First-principles data

Calculations on Cd2HfSnO6 (No. 83) with DFT (PBE) yield an electron band mass of 0.22 mₑ.
With DFT (PBE), we obtain for Li2BiAsF12 (No. 2) (+1.6% biaxial strain in the (001) plane, other dimensions held) an electron band mass of 2.00 mₑ.
Calculations on Ge5Si9 (No. 160) (+1% biaxial strain in the (10-10) plane, other dimensions held) with GFN1-xTB (tight binding) (remark: doubtful: the gap is so narrow that the bands may be inverted) yield an electron band mass of 0.32 mₑ.
With DFT (PBE), we obtain for CaSnTi2O6 (No. 123) (remark: doubtful) an electron band mass of 0.63 mₑ.
Calculations on KLiNb2O6 (C2) (+2.4% biaxial strain in the (001) plane) with r2SCAN meta-GGA (remark: doubtful) yield an electron band mass of 2.79 mₑ.
Calculations on Hf2Si3C5 (R3m) with DFT (PBEsol) yield an electron band mass of 0.68 mₑ.
Calculations on MgCdHg3S5 (No. 44) with DFT (PBEsol) yield an electron band mass of 0.06 mₑ.
With DFT-LDA, we obtain for Hf3SnO8 (No. 38) an electron band mass of 0.53 mₑ.
Calculations on HfSiO4 (Ima2) (+1% uniaxial strain along [100]) with AM05 yield an electron band mass of 2.03 mₑ.
With r2SCAN meta-GGA, we obtain for BaSrZr2O6 (No. 38) an electron band mass of 0.56 mₑ.
With r2SCAN meta-GGA, we obtain for AgCd2CCl (No. 74) (Ima2 order) an electron band mass of 0.25 mₑ.
With mBJ, we obtain for CaZn3S4 (No. 38) an electron band mass of 0.33 mₑ.
With DFT (PBE), we obtain for BaTeO4 (F-43m) an electron band mass of 0.37 mₑ.
With DFT (PBEsol), we obtain for Sc2PbZrO6 (No. 155) an electron band mass of 0.76 mₑ.
With DFT-LDA, we obtain for Ge3Hf3N8 (P-6) an electron band mass of 0.34 mₑ.
Calculations on NaCuO (I4/mmm) with r2SCAN meta-GGA yield an electron band mass of 0.65 mₑ.
Calculations on gallium orthophosphate (GaPO4) (No. 82) with DFT-LDA yield an electron band mass of 0.56 mₑ.
Calculations on potassium phosphide (K3P) (No. 194) with PBE+D3 (remark: doubtful: the gap is so narrow that the bands may be inverted) yield an electron band mass of 0.11 mₑ.
Calculations on rock-salt rubidium bromide (No. 225) (+2% biaxial strain in the (001) plane, other dimensions held) with PBE+D3(BJ) yield an electron band mass of 0.38 mₑ.
Calculations on SrSc2TiO6 (No. 155) with BLYP yield an electron band mass of 1.17 mₑ.
With PW91, we obtain for CuTaS3 (No. 62) an electron band mass of 0.84 mₑ.
Calculations on GeSiO4 (No. 216) with DFT (PBEsol) yield an electron band mass of 0.49 mₑ.
Calculations on Ca2H3PO6 (No. 189) (+2.4% uniaxial strain along [0001]) with DFT-LDA yield an electron band mass of 0.48 mₑ.
Calculations on Ca4Cl5F3 (No. 215) with DFT (PBEsol) yield an electron band mass of 0.87 mₑ.